Calculated properties

| Formula | Space group | Method | Result |
|---|---|---|---|
| La4N2Se3 | Pnma | r²SCAN+rVV10 | E above hull 0.0 meV per atom; cohesive energy (E_coh) 6.01 eV per atom; crystal density 6.04 g/cm^3 |
| Sr2Rh4GeAs3 | P-4m2 | r2SCAN meta-GGA | orbital-resolved DOS at EF for Sr 4d (eV⁻¹ per Sr atom) 0.34; orbital-resolved DOS at EF for Rh 4d (eV⁻¹ per Rh atom) 0.60; orbital-resolved DOS at EF for Ge 4s (eV⁻¹ per Ge atom) 0.037; orbital-resolved DOS at EF for Ge 4p (eV⁻¹ per Ge atom) 0.40; orbital-resolved DOS at EF for As 4s (eV⁻¹ per As atom) 0.023; orbital-resolved DOS at EF for As 4p (eV⁻¹ per As atom) 0.34 |
| C10H24Cl4CuN4S2 | P-1 | r²SCAN+rVV10 | 2p orbital population per C atom (occupied states) 2.9; C 2p-band center vs. VBM (occupied states) -4.87 eV; 3p orbital population per S atom (occupied states) 3.8; S 3p-band center vs. VBM (occupied states) -3.09 eV; 3p orbital population per Cl atom (occupied states) 5.6; Cl 3p-band center vs. VBM (occupied states) -1.75 eV |
| Na2Sc(CO3)(PO4) | P21/m | r2SCAN meta-GGA | 3d orbital population per Sc atom (occupied states) 1.1; Sc 3d-band center vs. VBM (occupied states) -3.41 eV; 2p orbital population per C atom (occupied states) 1.4; C 2p-band center vs. VBM (occupied states) -5.44 eV; 3p orbital population per P atom (occupied states) 1.0; P 3p-band center vs. VBM (occupied states) -5.25 eV |